Computed values

Task: estimate the PET-OMAD-S (machine-learned potential) result for GaCaI3 in C2/m, no. 12 (remark: without LO-TO splitting).
Answer: highest phonon wavenumber at q = 0 (without LO–TO splitting) 183 cm^-1

Q: What does DFT-r2SCAN give for the Ti_Cr defect (next to 8 Cr) in Cr4V3 in R-3, no. 148 (1 out of 16)?
A: The density of states N(E) averaged over approximately EF ± 0.4 eV is 1.013 states/eV per atom.

Task: estimate the PET-OMat-S (machine-learned potential) result for Sn3Ru2Zr3 in P-62m, no. 189.
Answer: volume 20.3 Å3/atom

Task: estimate the DFT-r2SCAN result for the Pb_Mo defect (site 2 of 2) in MoN in P6_3/mmc, no. 194 (1 out of 16).
Answer: density of states N(E) averaged over approximately EF ± 0.4 eV 0.440 states/eV per atom

Task: estimate the PBEsol+DMFT result for Ni4Pt4Fe2Mn in Immm, no. 71.
Answer: computed band gap 0.00 eV

Task: estimate the DFT-r2SCAN result for a (100) slab of Al4CuRu (roughly 12 Å in thickness, outermost Al sites occupied by In) (remark: doubtful).
Answer: density of states N(E) averaged over approximately EF ± 0.2 eV 0.389 states/eV per atom

Task: estimate the r2SCAN+D3(BJ) result for a sheet of Hf2ZrSn2S10 in Cm (2 layers).
Answer: average nearest-neighbor distance 2.534 Å, thickness between the outermost atoms 9.039 Å and average interlayer distance d 5.944 Å

Q: What does EAM (force field) give for NiPdCoFe in P4mm, no. 99?
A: The volume is 12.2 Å3/atom.